DFT results

With DLPNO-CCSD(T)/CBS//B3LYP-D4 plus ωB97M-V/SMD solvation, we obtain for the aqueous cleavage of the Si-Ge bond of SiHF2-GeH3 (a cluster model of SiGe) by OH⁻ (3 further explicit waters, etchant at 1 mol/L, an alternative to the lowest path found, associative path) (remark: this method missed its lab check; rough, as a constrained structure stands in for a saddle; ωB97M-V's barriers for Ge and SiGe are far above those from measured etch rates) a Gibbs free energy barrier at 25 °C (largest rise from the reactants or any preceding minimum) of 45.1 kJ mol⁻¹. Calculations on an O vacancy near the interface of monoclinic HfO$_{2}$(001) on amorphous SiO$_{2}$ (0.5 Å into the monoclinic HfO2 from interface 2, total charge +1, reaction: H in the O vacancy → the vacancy + H on a nearby anion) with HISS + transition-state theory with a kT/h prefactor (remark: one path at one site in one model; not checked against measurements) yield an order of magnitude, log10(k/s⁻¹), of the forward rate with zero-point vibrational energy correction at 125 °C of -20.5, an order of magnitude, log10(k/s⁻¹), of the forward rate with zero-point vibrational energy correction at 400 °C of -6.6, a log10(k$_{rev}$/s⁻¹) with zero-point energy correction at 125 °C of 8.0 and a log10(k$_{rev}$/s⁻¹) with zero-point energy correction at 400 °C of 10.2. Calculations on Au_6 on single-layer WS$_{2}$ (lowest-energy structure found, unreacted with the surface) with r2SCAN+rVV10 (remark: this method missed its lab check) yield an E$_{b}$/n relative to isolated adatoms (positive = attractive) of 1.52 eV, an E_(N−1) + E$_{1}$ − E$_{N}$ (adsorbed clusters and isolated adatom) of 2.42 eV, an E$_{f}$/atom, referenced to the bulk metal of 1.33 eV, an E$_{bind}$ per atom, free-atom reference (positive = stable) of 2.49 eV, a splitting energy into 4-atom + 2-atom adsorbed clusters of 1.81 eV and a splitting energy into 3-atom + 3-atom adsorbed clusters of 2.79 eV. Calculations on one impact of a neutral 50 eV Ar atom on (2×1)-reconstructed silicon (100) surface with one chlorine atom bonded to each dimer atom (incident at 75° from the normal, on a line that passes 1.52 Å from Cl 1.9 Å above the top and 0.90 Å from Cl 1.9 Å above the top, slab at 0 K, depths below the host's highest atom, negative above it) with r2SCAN molecular dynamics (remark: one trajectory, not a mean) yield a kinetic energy carried by the projectile 0.8 fs into the trajectory of 50.01 eV, a kinetic energy carried by the projectile 5 fs into the trajectory of 50.02 eV, a kinetic energy carried by the projectile 9.2 fs into the trajectory of 50.03 eV, a kinetic energy carried by the projectile 13.4 fs into the trajectory of 50.05 eV, a kinetic energy carried by the projectile 17.6 fs into the trajectory of 50.04 eV and a kinetic energy carried by the projectile 21.7 fs into the trajectory of 49.95 eV. With HISS, we obtain for interstitial molecular H$_{2}$ in low-density amorphous InGaZnO$_{4}$ (ρ = 5.53 g/cm³) (mean over sites beside voids) (remark: a learned potential made the glass; not checked against measurements) a minimum E$_{a}$ for one intersite jump of H$_{2}$ (q = 0) of 0.61 eV and a lowest elementary-step barrier from H$_{2}$ to a metal-bound hydrogen atom and a hydroxyl group in the 0 charge state of 0.78 eV. Calculations on an ordered monolayer of the aminosilane C10H17NSi (O-H* + R-SiMe2(NMe2) → O-SiMe2R* + HNMe2, R = phenyl) on silanol-terminated alpha-quartz SiO$_{2}$(0001) (9.7 OH nm⁻², all geminal) with r2SCAN+rVV10 on rev-vdW-DF2 geometries (remark: this kind of calculation missed its lab check; at one density or more, includes a rearrangement of the surface) yield a packing density with the lowest energy per molecule among 1.95, 2.44 and 3.25 of 1.95 molecules/nm². With PBEsol + Boltzmann transport with a constant relaxation time, we obtain for YNiSi (Pnma) (r2SCAN structure, axes b < a < c) (remark: the same calculation in r2SCAN missed its lab check on Hall coefficients for a constant mean free path; so anisotropic that a polycrystal's value can lie far from the mean) an ordinary Hall effect (OHE) coefficient in a weak a-axis magnetic field at 295 K (negative for electrons) of 5.35 ×10⁻¹⁰ m³/C, an ordinary Hall effect (OHE) coefficient in a weak b-axis magnetic field at 295 K (negative for electrons) of -0.919 ×10⁻¹⁰ m³/C, a normal Hall coefficient at 295 K in a weak magnetic field parallel to c (negative for n-type conduction) of 2.84 ×10⁻¹⁰ m³/C and an ordinary ⟨R$_{H}$⟩ (295 K, B → 0, orientation average) of 2.42 ×10⁻¹⁰ m³/C. With harmonic transition-state theory on RPBE//rev-vdW-DF2, we obtain for MoF$_{6}$(ads) → MoF$_{5}$(ads) + F(ads) on Mo(110) at a H precoverage of 10.7 nm⁻² (slab area 1.12 × 10⁻¹⁴ cm² per cell) (remark: the barrier may be too low, as DFT didn't follow the whole path; no saddle was found on the path; may be too fast, as any rise to the separated fragments isn't counted) a base-10 logarithm of the reaction probability per incident gas molecule at 300 °C, if not blocked by the layer of 0.0. Calculations on Cl on the Se site (ClSe) in 2H-molybdenum diselenide with r2SCAN+rVV10 (remark: the spin is unsure) yield an unpaired electron number in the q = +1 state of 0.0, an unpaired electron number in the q = 0 state of 1, an unpaired electron number in the q = -1 state of 2, a Cl site-projected magnetic moment inside the PAW augmentation sphere, defect charge 0 of 0.04 μB and a Cl site-projected magnetic moment inside the PAW augmentation sphere, defect charge -1 of 0.06 μB. Calculations on gaseous SiMe(iPr) (name: isopropyl(methyl)silicon) with ωB97M-V//ωB97X-D3(BJ) (remark: not checked against measurements) yield an adiabatic electron affinity of 0.46 eV. With r2SCAN meta-GGA, we obtain for interstitial H in amorphous In-Zn oxide (In:Zn = 1:2) (charge +1, as a hydroxyl whose O is bonded to Zn at 1.99 Å, Zn at 2.13 Å, In at 2.29 Å, with the next O 1.83 Å from H) (remark: a learned potential made the glass; this method's wavenumbers just missed their lab check) a harmonic O–H stretch wavenumber of 3274 cm-1, an O-H bond length of 0.989 Å and a Bader charge of H of 0.62 e. With r2SCAN meta-GGA, we obtain for the Si PKA in ordered Si$_{0.5}$Ge$_{0.5}$ (F-43m) (E$_{PKA}$ = 20.6 eV, one run, T = 0 K, 144 atoms, CN = 4 (Ge), initial velocity along [-1 -0.72 0.65], 11° off the PKA→bonded neighbor vector, impact parameter b = 0.5 Å to Ge 2.4 Å ahead) (remark: not checked against measurements) a stored defect energy after relaxation of 6.91 eV. With ωB97X-D3(BJ), we obtain for gaseous MoOCl(OEt)⁺ (doublet, cation of: chloro(ethoxo)oxomolybdenum) a net Hirshfeld charge on the Mo atom of 1.06 e, a Hirshfeld partial charge on the terminal oxygen bound to the central molybdenum of -0.20 e, a net Hirshfeld charge on the Cl atom of -0.01 e, a partial charge of the coordinated ethoxy group in the Hirshfeld scheme of 0.15 e, a Hirshfeld N$_{α}$ − N$_{β}$ for the Mo atom of 0.93 and an integrated spin density on the monoatomic O ligand of the central Mo (Hirshfeld partitioning) of 0.00. Calculations on gaseous TaPhF4 (name: tetrafluoro(phenyl)tantalum) with binary-encounter-Bethe (BEB) theory on Hartree-Fock orbitals with an ωB97M-V threshold (remark: not checked against measurements; Hartree-Fock's electronic state may differ from DFT's) yield a total EI cross section (70 eV) of 17.7 Å², a total EI cross section (100 eV) of 18.1 Å², a total EI cross section (200 eV) of 15.5 Å², a total EI cross section (500 eV) of 9.70 Å² and a total EI cross section (1000 eV) of 6.05 Å². Calculations on an ordered monolayer of the phosphonic acid C4H11O3P (R-PO(OH)2 → RPO3* + H2, R = butyl) on unmodified copper (100) (3.94 molecules/nm², 1 per cell) with BEEF-vdW on rev-vdW-DF2 geometries (remark: not checked against measurements) yield a reaction energy per molecule relative to the uncoated surface and gas-phase molecules (negative = favorable) of -1.09 eV and a work function of the bare surface of 4.73 eV. With DD-PBE0 on HSE06 geometries, we obtain for Mg on the Al site (MgAl) in aluminum nitride (charge 0, spin 1/2, about C3v symmetry, nucleus: Al with 4 N at 1.89 to 1.90 Å, 2.87 Å from the atom with the most spin) (remark: rough, as it's sensitive to the k-mesh; the isotropic part lacks core polarization) an a$_{iso}$(²⁷Al) of 8.12 MHz and a ²⁷Al dipolar hyperfine coupling b (A$_{∥}$ = a$_{iso}$ + 2b) of 0.43 MHz. With LAK on r2SCAN geometries, we obtain for an O atom (of a hydroxyl; neighbours In at 2.17 Å (which has 6 O), In at 2.37 Å (6 O), In at 2.45 Å (5 O); H at 0.976 Å; 0.98 Å from the defect) at an O vacancy holding two H (charge +2; as one H on metal and a hydroxyl; the missing O was bonded to 4 In; nearest metals In at 2.0 Å, In at 2.3 Å, In at 2.4 Å, In at 3.0 Å and In at 3.7 Å) in In$_{2}$O$_{3}$ in the amorphous state (remark: such values missed their lab check; a learned potential made the glass) a ¹⁷O C_Q of -5.74 MHz and an asymmetry parameter η of the electric field gradient tensor of 0.27. Calculations on tetragonal (P42/nmc) HfO2 with Y on 6.25% of the cation sites and compensating vacancies on 1.56% of the O sites (clamped to the polar phase's (111) plane at -1% biaxial strain, in its own lowest orientation, one quasi-random Hf30Y2O63 cell) with r2SCAN+rVV10 (remark: this method missed its lab check; the tetragonal cell is distorted, and is tetragonal only on average) yield a tr(ε^S)/3 (static, relative) of 29.6, an out-of-plane static dielectric constant (constant strain, fourfold axis ~55° from the surface normal) of 28.7, a smallest principal component of the clamped static dielectric tensor of 20.3, a middle principal static relative permittivity at fixed strain of 31.0 and a maximum principal value of the clamped static dielectric tensor (constant strain) of 37.6. With r2SCAN+rVV10, we obtain for bis(ethylcyclopentadienyl)ruthenium adsorbed on a full inhibitor layer of thiophene (bound by thiophene → C4H3S* + ½ H2; 3.9 per nm²) on bare TiN(100) (1.78 nm² cell) a d(H_mol···C_inh), shortest of 2.59 Å, a z-position of the precursor Ru relative to the top heavy atom of the undisturbed layer of 2.1 Å and a Bader net charge of the adsorbate of -0.03 e. Calculations on the breaking of the silicon-silicon bond in SiF$_{3}$-SiH$_{3}$ (a molecular model of silicon) by HF under aqueous conditions (associative attack at 1 molar etchant, with 3 more water molecules included explicitly) with DLPNO-CCSD(T)/CBS//B3LYP-D4 plus ωB97M-V/SMD solvation (remark: this method missed its lab check; the change with temperature is unreliable; a lower path may exist) yield a log10(k$_{Eyring}$/s⁻¹) per bond at 80 °C with 1 mol/L etchant of -4.9. Calculations on the gas-phase reaction HN(CH3)2 + cyclo[CH2SiH2CH2SiH2] → CH3N(CH3)SiH2CH2SiH2CH3 (second reactant: a molecular model of a carbosilane ring of two Si; surface modeled: a low-k organosilicate) with ωB97X-D3(BJ) yield a length of the first reactant's hydrogen–nitrogen bond undergoing reaction of 1.01 Å, a Mayer bond index for the H-N bond that reacts in the first reactant of 0.98, a bond distance d(Si–C) (reactant 2, reacting bond) of 1.89 Å, a Mayer bond order of the reacting Si-C bond in the second reactant of 1.03 and a Hirshfeld atomic charge of Si at the reaction center in reactant 2 of 0.34 e. With TASK, we obtain for a dangling bond of Ge3≡Ge• type near the Ge(001)/Al$_{2}$O$_{3}$ interface (0.5 Å deep in Ge, interface 2, bottom Ge(001)/Al$_{2}$O$_{3}$ interface) (remark: one site in one model; the same calculation in HSE06 failed its lab check on Si and SiC) a (0/-1) charge transition level above the Ge VBM of 0.08 eV. With TASK, we obtain for interstitial H near Si$_{3}$N$_{4}$ on polar Al$_{0.25}$Ga$_{0.75}$N faces (5.0 Å into the amorphous Si3N4 from interface 1, the metal face, (0001), of Al0.25Ga0.75N against Si3N4, bonded to 1 N at charge +1, bonded to 1 Si at charge -1) (remark: one site in one model; shallow levels aren't counted; its depth differs with its charge) a preferred charge state in the p-type limit (Fermi level at the Al$_{0.25}$Ga$_{0.75}$N VBM) of 1 e and an equilibrium charge state with E$_{F}$ at the conduction band edge of Al$_{0.25}$Ga$_{0.75}$N of -1 e. Calculations on the gas-phase reaction SiHMe(OEt)2 → SiMe(OEt) + EtOH with ωB97M(2)//PBE0-D3(BJ) (remark: not checked against measurements) yield an enthalpy of activation at 298 K (one step) of 327.8 kJ mol⁻¹. With RPBE + Boltzmann transport, we obtain for V$_{3}$B$_{4}$ (Immm) (remark: the same calculation in r2SCAN missed its lab check) an electron mean free path λ along a at 295 K, from the ρλ product and the phonon-limited resistivity of 8.87 nm, an EMFP at 295 K, ∥ b (ρλ product / phonon-limited resistivity) of 8.50 nm, an EMFP at 295 K, ∥ c (ρλ product / phonon-limited resistivity) of 9.23 nm, a current-weighted electron MFP along a at 295 K of 9.44 nm, a current-weighted electron mean free path along the b axis at 295 K of 9.18 nm and a current-weighted average electronic mean free path in the c direction at 295 K of 9.90 nm. With r2SCAN+rVV10, we obtain for the 180° domain wall on the (11-20) plane in wurtzite SiC ((11-20) armchair IDB, ε$_{xx}$ = ε$_{yy}$ = +2% with z ∥ c) (remark: not checked against measurements) a domain wall energy per unit area of 494.9 mJ/m², an activation energy per unit area for moving the entire domain wall one step of 538.9 mJ/m², an electric field that suppresses the barrier to collective motion of the entire domain wall at 0 K of 34 MV/cm and a domain-to-domain polarization change, ΔP of 367.2 μC/cm². With rev-vdW-DF2, we obtain for stepped Ru(10-15) with one Ru atom at a depth of 2.3 Å replaced by Sb (remark: this method missed its lab check on pure metals) an E$_{form}$(Sb_Ru) with respect to SbH$_{3}$(g) − 3/2 H$_{2}$(g) and solid Ru of -0.72 eV and a solute segregation energy (zero at the corresponding site 3.9 Å deep, negative where this site is more stable) of -0.16 eV. Calculations on one Cl2 molecule in organosilicate glass (SiCOH) with one methyl group to three Si (modelled as Si30C10O55H30) (at one cell's bottleneck, centred 0.96 Å from the nearest atom of the undisturbed glass, closest contact Cl to H 2.58 Å) with rev-vdW-DF2 on r2SCAN+rVV10 geometries (remark: not checked against measurements; the glass is a bond-switching model; a lower path may be missing) yield a gas permeation barrier, taken as the maximum insertion energy along the easiest path through the glass with respect to the free gas of 0.47 eV and an energy barrier for diffusion along the easiest path through the glass (highest point minus lowest-energy site) of 1.05 eV. With DFT (PBEsol), we obtain for a (557) slab of aluminum (Fm-3m) (unreconstructed (111) vicinal) (remark: not checked against measurements) a work function φ of 4.16 eV. Experiment gives Al (Fm-3m) a work function of 4.28 eV (clean metal electrode). Calculations on O_i in a-In-Ga-O (In:Ga = 1:2) (at a site where it rests at charge 0 as a peroxide ion, with O bonded to Ga at 2.01 Å, Ga at 2.10 Å, In at 2.45 Å, and O bonded to Ga at 1.94 Å, In at 2.33 Å) with r2SCAN meta-GGA (remark: a learned potential made the glass; not checked against measurements, and a related check on crystals missed; one site in one model) yield an E(−2/0) - E$_{VBM}$ of 0.88 eV. With TASK on r2SCAN geometries, we obtain for the deformation-type intrinsic stacking fault (I2) on (0001) in boron nitride (P6$_{3}$mc) (image separation of 50 Å) (remark: not checked against measurements) a theoretical bandgap of the fault-free crystal of 6.301 eV. Calculations on polar orthorhombic ZrO$_{2}$ with Si substituting for 6.25% of the cations ((001) thin film under -3% epitaxial strain, equal biaxial, one Zr$_{30}$Si$_{2}$O$_{64}$ SQS supercell, single-domain, Cartesian 1 along the longest lattice vector of the polar cell, 3 along +P with fluorite as the zero of polarization) with r2SCAN+rVV10 (remark: not checked against measurements; functionals disagree widely) yield an e33 of 0.01 C/m2.